crystal	symmetry	system	theory	remark	result	lab value
rhombohedral TiNb2Si2C5	R3m, No. 160	-	GGA-PBEsol	without LO-TO splitting	highest Γ-point phonon frequency 749 cm^-1	-
monoclinic Hf2TiS5Se	Cm, No. 8	-	r2SCAN+rVV10	-	lowest Γ-point phonon frequency excluding acoustic modes (imaginary reported as negative) 51.81 cm^-1	-
rhombohedral BiInSe2	R3m, No. 160	-	HSE06 hybrid DFT	-	calculated bandgap energy 0.8 eV	-
monoclinic Mg3ZnCd2Cl6	C2/m, No. 12	-	rVV10	doubtful: it includes the strain energy of another functional's geometry	formation energy referenced to the R-3m phases of MgCdCl2 and MgZnCl2 0.054 meV per atom	-
rhombohedral InGa4NAs4	R3m, No. 160	-	PET-MAD-S 1.6 (machine-learned potential)	-	elastic constant C44 35.43 GPa; Poisson's ratio (Voigt–Reuss–Hill average) 0.257; empirical Vickers hardness estimate 6.310 GPa; longitudinal sound velocity vl (polycrystalline) 4.802 km/s; vt (polycrystal) 2.748 km/s; Debye temperature from elastic constants 328.3 K	-
trigonal Mg2Y3Sn	P-3m1, No. 164	-	HSE06 hybrid DFT	-	calculated bandgap energy 0.0 eV	-
tetragonal Cs3RbTe2	P-4m2, No. 115	ε_biax = -1.5% in the (001) plane	PET-OMat-S (machine-learned potential)	-	E_strain 1.547 meV per atom; mean in-plane stress (negative in compression) -0.280 GPa	-
RuAl5	P2/m	-	WC	-	calculated bandgap energy 0.0 eV	-
tetragonal ZrRh2Au	P4/mmm, No. 123	-	PET-OMat-S (machine-learned potential)	-	K0 186 GPa	-
trigonal ZrTiSnS6	P3m1, No. 156	-	HSE06+D3(BJ)	-	atomic volume 20 A^3/atom	-
L12-ordered CoPt3	-	+3.6% [110]/[001] shear strain	HSE06 hybrid DFT	-	D(E) averaged from about 0.2 eV below to about 0.2 eV above EF 0.505 states/eV per atom; spin polarization around the Fermi energy -0.77 %; largest single-site spin moment (m_max) 2.488 μ_B; E_strain 6.798 meV per atom; tangential stress 4.218 GPa	unstrained CoPt3 (Cu3Au type, Pm-3m): ordered moment 1.64 μB (for Co, atomically ordered)
orthorhombic GaVO4 (gallium vanadate)	Cmcm, No. 63	-	GGA-PBEsol	-	Debye temperature from elastic constants 531.6 K; harmonic mean of the directional hole effective masses 1.758 m0	-
tetragonal Mg4La2AlInO2	I4/mmm, No. 139	-	HISS	without LO-TO splitting	highest Γ-point phonon frequency 452 cm^-1	-
orthorhombic Hg3S2Se	Cmc2_1, No. 36	-	HSE06 hybrid DFT	doubtful: the gap is so narrow that the bands may be inverted	harmonic mean of the directional hole effective masses 0.084 m0	-
trigonal InAl3P3Sb	P3m1, No. 156	-	HSE06 hybrid DFT	-	vt (polycrystal) 3.341 km/s; Debye temperature from elastic constants 384.8 K	-
trigonal MgZn2Se3	P3m1, No. 156	-	GGA-PBEsol	-	εs 9	-
rhombohedral Hg2Zn3S2Te3	R3m, No. 160	ε_biax = +0.5% in the (10-10) plane	r2SCAN meta-GGA	-	lattice strain perpendicular to the (10-10) planes -0.511 %	-
monoclinic Ca4SOF4	C2/m, No. 12	-	MS1	doubtful: it includes the strain energy of another functional's geometry	ΔEf -3.3 eV atom⁻¹	-
ScPdCu	Cmcm	-	DFT-LDA	-	D(E) averaged from about 0.2 eV below to about 0.2 eV above EF 0.711 states/eV per atom	-
tetragonal CaTa2O6 (calcium metatantalate)	P4/mmm, No. 123	at the lattice parameters of SrTa2O6	HSE06 hybrid DFT	-	calculated lowest direct band-gap energy E_dir 4.191 eV	-
hexagonal MoN (molybdenum mononitride)	P6_3/mmc, No. 194	ε_biax = +2.4% in the (11-20) plane	DFT-LDA	-	D(E) averaged from about 0.2 eV below to about 0.2 eV above EF 0.399 states/eV per atom; E_strain 27.32 meV per atom; mean in-plane stress (negative in compression) 18.64 GPa	-
triclinic In2GaAlSbAs3	P1, No. 1	-	PET-OMat-S+D3(BJ) (machine-learned potential)	-	ΔEf -0.2 eV atom⁻¹	-
rhombohedral Ba3As2O8	R-3m, No. 166	-	HSE06+BSE	-	binding energy of the first direct exciton 1.311 eV; BSE refractive index at 589 nm 1.862	-
orthorhombic ScInZr2O4	Cmmm, No. 65	-	GGA-PBEsol	-	D(E) averaged from about 0.2 eV below to about 0.2 eV above EF 0.415 states/eV per atom	-
CdMg3S3Se	R3m	-	GGA-PBEsol	-	atomic volume 24 A^3/atom	-
cubic CdPtNiPb	F-43m, No. 216	-	N12-SX	-	calculated bandgap energy 0.0 eV	-
monoclinic Mg2ZrSO3	Cm, No. 8	-	optPBE-vdW	-	effective mass of electrons 0.66 m0	-
tetragonal Ti2TaNbN4	I4/mmm, No. 139	-	GGA-PBEsol	-	D(E) averaged from about 0.2 eV below to about 0.2 eV above EF 0.432 states/eV per atom; polycrystalline shear modulus in the Voigt-Reuss-Hill approximation 175.6 GPa; VRH-averaged elastic modulus E 446.5 GPa; elastic constant C11 696.6 GPa; elastic constant C12 141.3 GPa; elastic constant C13 130.0 GPa	-
orthorhombic Ag2CdSiS4	Pmn2_1, No. 31	+2.4% [010]/[100] shear strain	PET-OMAD-S (machine-learned potential)	without LO-TO splitting	highest Γ-point phonon frequency 511 cm^-1	-
orthorhombic MgSi	Cmcm, No. 63	-	HSE06 hybrid DFT	-	calculated bandgap energy 0.0 eV	-
tetragonal Na2Ag2Cl3Br	P4/mmm, No. 123	-	AM05	-	effective mass of electrons 0.29 m0	-
tetragonal Ge3Si2C	I-4m2, No. 119	ε_biax = -1% in the (001) plane	GFN1-xTB (tight binding)	-	atomic volume 19 A^3/atom	-